## corundum-type gallium oxide(0001) slab, 4.5 Å thick
PBE+D3(BJ) results
calculated E_gap: 2.27 eV
measured: bulk Ga2O3 (α, corundum, R-3c): band gap 5.1 eV

## GaAl4P5 [Imm2]
PBEsol results
length of lattice vector a: 3.865 Å
b: 19.32 Å
c-axis length: 5.463 Å